Task: estimate the GGA-PBEsol result for vanadium replacing Cr in Al1 Cr1 Mn1 (space group I4mm) (1/9 substitution).
Answer: substitution energy E_sub -0.19 eV

Task: estimate the GGA-PBEsol result for Hf_Zr in Al1 Sc1 Zr1 (space group I4mm) (1/9 substitution).
Answer: substitution energy E_sub 0.08 eV

Task: estimate the r2SCAN+D3(BJ)-ATM result for Te substituting for Zn (site 1 of 2) in Zn3V2O8 (space group Cmce) (1 in 6).
Answer: substitution energy E_sub 4.92 eV

Task: estimate the GGA-PBEsol result for Ag_Sr in Cu3 O5 Sr2 (space group Cmmm) (1/8 substitution).
Answer: substitution energy E_sub 6.32 eV

Task: estimate the GGA-PBEsol result for Sb substituting for Te (site 1 of 4) in Ge4STe3 (space group Cm) (1 in 12).
Answer: substitution energy E_sub 0.67 eV

Q: What does SOGGA give for Zn_Ga (4-fold site) in Ga3 Pt4 Si1 Sr2 (space group C222) (1/9 substitution) (remark: doubtful: it includes the strain energy of another functional's geometry)?
A: The substitution energy E_sub is 0.45 eV.

Q: What does PET-OMat-S (machine-learned potential) give for Bi substituting for Te (site 3 of 7) in Cd2Hg3Zn2Te7 (space group Cm) (1 in 21)?
A: The substitution energy E_sub is 1.33 eV.

Q: What does SevenNet-0 (machine-learned potential) give for Ni_Al in ordered Ga₀.₇₅Al₀.₂₅Sb (space group Pm) (1/4 substitution)?
A: The substitution energy E_sub is 0.69 eV.